First-principles data

We ran ωB97X-D3(BJ) on the gas-phase insertion Pt(MeCp)(CH3)3 + SiH2 → Pt(SiH2CH3)(MeCp)(CH3)2 and found that its length of the reacting Pt–C bond in the first reactant is 2.05 Å, its MBO of the reacting Pt–C bond in reactant 1 is 0.95 and its q_Hirshfeld(Pt) in the first reactant is 0.49 e.

We ran ωB97X-D3(BJ) on the gas-phase ligand exchange Pt(CH3)2(cod) + AlH3 → PtH(CH3)(cod) + AlH2(CH3) (cod: 1,5-cyclooctadiene) and found that its length of the reacting Pt–C bond in the first reactant is 2.06 Å, its MBO of the reacting Pt–C bond in reactant 1 is 0.93, its q_Hirshfeld(Pt) in the first reactant is 0.36 e, its bond distance d(Al–H) (reactant 2, reacting bond) is 1.59 Å, its Mayer bond order of the reacting Al-H bond in the second reactant is 0.95 and its aluminum partial charge in reactant 2 (Hirshfeld scheme) is 0.49 e.

When the reactant complex of the gas-phase ligand exchange Pt(MeCp)(CH3)3 + AlH3 → PtH(CH3)3 + AlH2(MeCp) (singlet) is calculated with ωB97X-D3(BJ), the platinum–carbon distance for the bond that the reaction cleaves is 2.28 Å, the Mayer bond order of the reaction's scissile Pt–C bond is 1.54, the aluminum–hydrogen distance for the bond that the reaction cleaves is 1.60 Å, the Mayer bond order of the reaction's scissile Al–H bond is 0.94, the platinum–hydrogen distance for the bond that the reaction forms is 3.45 Å and the platinum-hydrogen bond order from Mayer analysis for the bond that the reaction forms is 0.00.

When the precursor complex in the gas-phase ligand metathesis of Pt(CH2CHCH2)2 with AlCl3 giving Pt(CH2CHCH2)Cl and Al(CH2CHCH2)Cl2 (2S+1 = 1) is calculated with ωB97X-D3(BJ), the platinum–carbon distance for the bond that the reaction cleaves is 2.14 Å, the Mayer bond order of the reaction's scissile Pt–C bond is 1.77, the aluminum–chlorine distance for the bond that the reaction cleaves is 2.13 Å, the Mayer bond order of the reaction's scissile Al–Cl bond is 1.09, the platinum–chlorine distance for the bond that the reaction forms is 3.27 Å and the platinum-chlorine bond order from Mayer analysis for the bond that the reaction forms is 0.07.

We ran ωB97X-D3(BJ) on the transition state of the gas-phase protolysis Pt(CH3)3Cp + HCOOH → Pt(HCOO)(CH3)2Cp + CH4 (singlet PES) and found that its interatomic distance R(Pt-C) of the cleaving bond is 2.29 Å, its Pt–C Mayer BO (bond being broken) is 0.48, its interatomic distance R(H-O) of the cleaving bond is 1.25 Å, its H–O Mayer BO (bond being broken) is 0.44, its bond-forming Pt···O distance is 2.19 Å and its Mayer bond order between the bond-forming Pt and O atoms is 0.34.

When the product complex of the gas-phase ligand exchange Pt(MeCp)(CH3)3 + BH3 → PtH(MeCp)(CH3)2 + BH2CH3 (2S+1 = 1) is calculated with ωB97X-D3(BJ), the platinum–carbon distance for the bond that the reaction cleaves is 3.71 Å, the Mayer bond order of the reaction's scissile Pt–C bond is 0.00, the boron–hydrogen distance for the bond that the reaction cleaves is 1.60 Å, the Mayer bond order of the reaction's scissile B–H bond is 0.21, the platinum–hydrogen distance for the bond that the reaction forms is 1.58 Å and the platinum-hydrogen bond order from Mayer analysis for the bond that the reaction forms is 0.65.

When the transition state of the gas-phase ligand exchange Pt(MeCp)(CH3)3 + Zn(C2H5)2 → Pt(C2H5)(MeCp)(CH3)2 + Zn(C2H5)(CH3) (singlet PES) is calculated with ωB97X-D3(BJ), the interatomic distance R(Pt-C) of the cleaving bond is 2.20 Å, the Pt–C Mayer BO (bond being broken) is 0.78, the interatomic distance R(Zn-C) of the cleaving bond is 2.00 Å, the Zn–C Mayer BO (bond being broken) is 0.90, the bond-forming Pt···C distance is 3.03 Å and the Mayer bond order between the bond-forming Pt and C atoms is 0.08.

We ran ωB97X-D3(BJ) on the transition state of the gas-phase silylation Pt(CH3)3Cp + Si2H6 → Pt(SiH3)(CH3)2Cp + SiH3CH3 (singlet PES) and found that its interatomic distance R(Pt-C) of the cleaving bond is 2.09 Å, its Pt–C Mayer BO (bond being broken) is 0.90, its breaking Si–Si bond length is 2.54 Å, its breaking-bond Si-Si bond order (Mayer) is 0.54, its bond-forming Pt···Si distance is 2.39 Å and its Mayer bond order between the bond-forming Pt and Si atoms is 0.59.

When gaseous PtMe2(tmeda) (tmeda: tetramethylethylenediamine) is calculated with PBE0-D3(BJ), the r(Pt-C) between the central atom and the ligand is 2.019 Å, the r(Pt-N) between the central atom and the ligand is 2.204 Å, the partial charge on the central Pt from IAO population analysis is 0.40 e and the q_Bader(Pt), central atom is 0.29 e.

We ran ωB97X-D3(BJ) on the bimolecular gas-phase exchange Pt(CH3)2(CO)2 + Si2H6 → PtH(CH3)(CO)2 + CH3SiH2SiH3 and found that its length of the reacting Pt–C bond in the first reactant is 2.09 Å, its MBO of the reacting Pt–C bond in reactant 1 is 0.88, its q_Hirshfeld(Pt) in the first reactant is 0.27 e, its bond distance d(Si–H) (reactant 2, reacting bond) is 1.49 Å, its Mayer bond order of the reacting Si-H bond in the second reactant is 0.95 and its Hirshfeld charge of the reacting Si atom in the second reactant is 0.2 e.

When the gas-phase ligand exchange Pt(MeCp)(CH3)3 + AlH(CH3)2 → PtH(MeCp)(CH3)2 + Al(CH3)3 is calculated with ωB97X-D3(BJ), the length of the reacting Pt–C bond in the first reactant is 2.05 Å, the MBO of the reacting Pt–C bond in reactant 1 is 0.95, the q_Hirshfeld(Pt) in the first reactant is 0.49 e, the bond distance d(Al–H) (reactant 2, reacting bond) is 1.59 Å, the Mayer bond order of the reacting Al-H bond in the second reactant is 0.94 and the aluminum partial charge in reactant 2 (Hirshfeld scheme) is 0.55 e.

When the gas-phase protonolysis TS for Pt(CH2CHCH2)2 + N2H4 → Pt(CH2CHCH2)(NH2NH) + CH3CHCH2 (singlet PES) is calculated with ωB97X-D3(BJ), the interatomic distance R(Pt-C) of the cleaving bond is 2.23 Å, the Pt–C Mayer BO (bond being broken) is 0.77, the interatomic distance R(H-N) of the cleaving bond is 1.40 Å, the H–N Mayer BO (bond being broken) is 0.35, the bond-forming Pt···N distance is 2.04 Å and the Mayer bond order between the bond-forming Pt and N atoms is 0.71.

When gaseous Pt(CO)3⁺ (doublet, cation of: tricarbonylplatinum) is calculated with ωB97X-D3(BJ), the central atom–ligand distance d(Pt–C) is 1.994 Å, the smallest ∠(C–Pt–C) is 98 ° and the max. bond angle C-Pt-C is 164 °.

We ran ωB97X-D3(BJ) on the gas-phase ligand exchange Pt(CH2CHCH2)2 + AlCl3 → Pt(CH2CHCH2)Cl + Al(CH2CHCH2)Cl2 and found that its length of the reacting Pt–C bond in the first reactant is 2.11 Å, its MBO of the reacting Pt–C bond in reactant 1 is 1.77, its q_Hirshfeld(Pt) in the first reactant is 0.27 e, its bond distance d(Al–Cl) (reactant 2, reacting bond) is 2.07 Å, its Mayer bond order of the reacting Al-Cl bond in the second reactant is 1.27 and its aluminum partial charge in reactant 2 (Hirshfeld scheme) is 0.54 e.

We ran ωB97X-D3(BJ) on the gas-phase ligand exchange Pt(CH3)3Cp + BH3 → PtH(CH3)2Cp + BH2CH3 and found that its length of the reacting Pt–C bond in the first reactant is 2.05 Å, its MBO of the reacting Pt–C bond in reactant 1 is 0.94, its q_Hirshfeld(Pt) in the first reactant is 0.49 e, its bond distance d(B–H) (reactant 2, reacting bond) is 1.20 Å, its Mayer bond order of the reacting B-H bond in the second reactant is 0.98 and its boron partial charge in reactant 2 (Hirshfeld scheme) is 0.18 e.

When the transition state of the gas-phase protolysis Pt(MeCp)(CH3)3 + H2O2 → Pt(MeCp)(CH3)2(OOH) + CH4 (singlet path) is calculated with ωB97X-D3(BJ), the interatomic distance R(Pt-C) of the cleaving bond is 2.30 Å, the Pt–C Mayer BO (bond being broken) is 0.47, the interatomic distance R(H-O) of the cleaving bond is 1.32 Å, the H–O Mayer BO (bond being broken) is 0.36, the bond-forming Pt···O distance is 2.18 Å and the Mayer bond order between the bond-forming Pt and O atoms is 0.44.